- amorphous HfO₂ with 6.7 OH/nm², reaction O-H* + HfCp(NMe2)3 → O-Hf(C5H5)(NMe2)2* + HNMe2 (HfCp(NMe2)3 = (cyclopentadienyl)tris(dimethylamido)hafnium) at a full inhibitor layer of benzenethiol (bound by PhSH + OH* → C6H5S* + H2O; 4.2 per nm²), 1.19 nm² cell: r²SCAN+rVV10 (remark: a surface atom is drawn up, over an unknown barrier; an unconfirmed saddle; one patch of a glass that a learned potential made) Bader charge of the reacting H atom at the transition state 0.60 e, Bader charge of the reacting Hf atom at the transition state 2.41 e, Bader charge of the reacting N atom at the transition state -1.21 e
- silicon-I, tellurium on a lattice site neighboring nitrogen at an interstitial site, charge +1, Cs symmetry, local vibrational mode: the 3rd highest of 3, mostly of atoms other than the defect's N: DFT-r2SCAN ν_harm(¹⁵N) − ν_harm(¹⁴N) for isotopic substitution of the defect N -1.1 cm⁻¹, change in harmonic wavenumber when one silicon-28 atom 1.76 Å from the defect's nitrogen is replaced by silicon-30 -9.6 cm⁻¹
- reaction Al(EtCp)(CH3)* → Al(CH3)* + (EtCp)* on Al/Ir-terminated IrAl(110): optB88-vdW//rev-vdW-DF2 (remark: this method puts whole depositions too far uphill) ΔrE for separately adsorbed species -0.04 eV
- amorphous SiO₂ with 4.1 OH/nm², H2O adsorbed on a full inhibitor layer of HCOOH (bound by HCOOH + OH* → CHO2* + H2O; 4.1 per nm²), 1.45 nm² cell, gas at 10 Pa: transition-state theory on rev-vdW-DF2//r²SCAN+rVV10 (remark: r2SCAN+rVV10 missed its lab check on layers' densities and losses; one patch of a glass that a learned potential made; the reference surface relaxed to a lower form; the slab has a lower form) base-10 logarithm of the equilibrium fractional coverage of the intact adsorbate at 250 °C, without reactions -6.4
- pristine Mo(110), C atom (in C2H5; bonded to 2 H and C, and to 3 Mo of the surface) of reacted AlEt3 (split into C4H10Al (on Mo) and C2H5 (on Mo)), coverage 0.89 per nm²: PBEsol ΔSCF on r²SCAN+rVV10 geometries (remark: not checked against measurements; other products may be lower) core-level C 1s binding-energy shift (relative to C bonded to 2 H, C and Al in gaseous AlEt3, after adding the adsorbate-free surface's work function) 0.12 eV
- gaseous VCp2: PBE0-D3(BJ) spin-state splitting EBS-doublet − E_quartet 69.2 kJ mol⁻¹
- a-InGaZnO₄ (cooling rate 3 K/ps), In atom (neighbours O at 2.13, 2.14, 2.21, 2.23 and 2.30 Å; nearest metal Zn at 2.90 Å; 2.03 Å from the defect) with the most spin in its sphere at an O vacancy (charge +1; the missing O was bonded to 2 In, 1 Ga and 1 Zn; nearest metals Zn at 1.8 Å, In at 2.0 Å, Ga at 2.1 Å, In at 3.1 Å and Ga at 3.6 Å): LAK on r²SCAN geometries (remark: a learned potential made the glass; it may ionize in a larger cell; this form is never the stable one in HSE06) s-like net spin within the atom's PAW radius 0.086 electrons, on-site p spin magnetisation within the PAW radius 0.072 electrons, local d spin magnetization in the PAW sphere 0.007 electrons
- SrTiO₃ (perovskite, 8 f.u.) with 1 Y-for-Ti and 1 Ta-for-Ti substitutions, lowest arrangement found, stress-free, space group P1: HSE06 on r²SCAN+rVV10 geometries (remark: not checked against measurements) calculated E_gap 3.64 eV